First-principles data

formula, space group, theory, result
HfRh₄Ga₃, P4/mmm, DFT (r2SCAN), Hf 5d PDOS per atom integrated over occupied states 2.8; DOS-weighted average of E − EF over occupied Hf 5d states -3.80 eV; Rh 4d PDOS per atom integrated over occupied states 8.4; DOS-weighted average of E − EF over occupied Rh 4d states -3.26 eV; Ga 4s PDOS per atom integrated over occupied states 1.0; DOS-weighted average of E − EF over occupied Ga 4s states -8.06 eV
Ag5Au6Zn, Cmmm, DFT (r2SCAN), Ag 4d PDOS per atom integrated over occupied states 9.9; DOS-weighted average of E − EF over occupied Ag 4d states -4.71 eV; Au 5d PDOS per atom integrated over occupied states 9.8; DOS-weighted average of E − EF over occupied Au 5d states -4.49 eV; Zn 3d PDOS per atom integrated over occupied states 10; DOS-weighted average of E − EF over occupied Zn 3d states -7.78 eV
CuInSb₂Se₅, Cmc2₁, r2SCAN+rVV10, Cu 3d PDOS per atom integrated over occupied states 9.7; DOS-weighted average of E − E_VBM over occupied Cu 3d states -2.03 eV; In 5s PDOS per atom integrated over occupied states 1.0; DOS-weighted average of E − E_VBM over occupied In 5s states -6.27 eV; In 5p PDOS per atom integrated over occupied states 1.6; Sb 5s PDOS per atom integrated over occupied states 1.9
Ag₂CdGeTe₃Se, Cm, r2SCAN+rVV10, Ge 4p PDOS per atom integrated over occupied states 2.4; Te 5s PDOS per atom integrated over occupied states 1.8; DOS-weighted average of E − E_VBM over occupied Te 5s states -11.36 eV; Te 5p PDOS per atom integrated over occupied states 4.6; DOS-weighted average of E − E_VBM over occupied Te 5p states -2.73 eV; Se 4p PDOS per atom integrated over occupied states 4.7
HfTi₂AuC, P4/mmm, DFT (r2SCAN), C 2p PDOS per atom integrated over occupied states 3.4; DOS-weighted average of E − EF over occupied C 2p states -3.72 eV
Sc₂RhIrAl₄, Amm2, DFT (r2SCAN), Al 3p PDOS per atom integrated over occupied states 2.3; DOS-weighted average of E − EF over occupied Al 3p states -3.18 eV
La₄V₅Si₄O₂₂, P1̄, r2SCAN+U, La 5d PDOS per atom integrated over occupied states 1.1; DOS-weighted average of E − E_VBM over occupied La 5d states -5.18 eV; La 4f PDOS per atom integrated over occupied states 0.2; DOS-weighted average of E − E_VBM over occupied La 4f states -4.14 eV; V 3d PDOS per atom integrated over occupied states 3.1; DOS-weighted average of E − E_VBM over occupied V 3d states -2.99 eV
LaCrN₂, Cmce, DFT (r2SCAN), La 5d PDOS per atom integrated over occupied states 1.5; DOS-weighted average of E − EF over occupied La 5d states -3.62 eV; La 4f PDOS per atom integrated over occupied states 0.2; DOS-weighted average of E − EF over occupied La 4f states -2.72 eV; Cr 3d PDOS per atom integrated over occupied states 4.5; DOS-weighted average of E − EF over occupied Cr 3d states -2.91 eV
Zr₂Zn₂Ga, Cmmm, DFT (r2SCAN), Zr 4d PDOS per atom integrated over occupied states 3.4; DOS-weighted average of E − EF over occupied Zr 4d states -1.69 eV; Zn 3d PDOS per atom integrated over occupied states 9.9; DOS-weighted average of E − EF over occupied Zn 3d states -7.32 eV; Ga 4s PDOS per atom integrated over occupied states 1.2; DOS-weighted average of E − EF over occupied Ga 4s states -6.60 eV
ZnNb₆Te₈, P3̄, DFT (r2SCAN), Te 5p PDOS per atom integrated over occupied states 4.2; DOS-weighted average of E − EF over occupied Te 5p states -3.58 eV
Zr₂SnN, R3̄m, DFT (r2SCAN), Zr 4d PDOS per atom integrated over occupied states 2.8; DOS-weighted average of E − EF over occupied Zr 4d states -3.03 eV; Sn 5s PDOS per atom integrated over occupied states 1.4; DOS-weighted average of E − EF over occupied Sn 5s states -7.90 eV; Sn 5p PDOS per atom integrated over occupied states 2.8; DOS-weighted average of E − EF over occupied Sn 5p states -3.40 eV
AgTeO4, P21/c, DFT (r2SCAN), O 2p PDOS per atom integrated over occupied states 5.0; DOS-weighted average of E − E_VBM over occupied O 2p states -3.57 eV
Mg₂PtCu, Pmmm, DFT (r2SCAN), Pt 5d PDOS per atom integrated over occupied states 9.4; DOS-weighted average of E − EF over occupied Pt 5d states -3.41 eV; Cu 3d PDOS per atom integrated over occupied states 9.9; DOS-weighted average of E − EF over occupied Cu 3d states -3.09 eV
La₃InB, Pm3̄m, DFT (r2SCAN), In 5p PDOS per atom integrated over occupied states 2.3; DOS-weighted average of E − EF over occupied In 5p states -0.65 eV; B 2p PDOS per atom integrated over occupied states 2.2; DOS-weighted average of E − EF over occupied B 2p states -1.15 eV
C₁₂H₂₂B₁₂Cl₁₂N₄, P1̄, r2SCAN+rVV10, C 2p PDOS per atom integrated over occupied states 2.9; DOS-weighted average of E − E_VBM over occupied C 2p states -4.85 eV; H 1s PDOS per atom integrated over occupied states 0.7; DOS-weighted average of E − E_VBM over occupied H 1s states -5.35 eV; B 2p PDOS per atom integrated over occupied states 2.0; DOS-weighted average of E − E_VBM over occupied B 2p states -4.42 eV
TiTaMnFe, P4mm, DFT (r2SCAN), Fe 3d PDOS per atom integrated over occupied states 6.9; DOS-weighted average of E − EF over occupied Fe 3d states -1.94 eV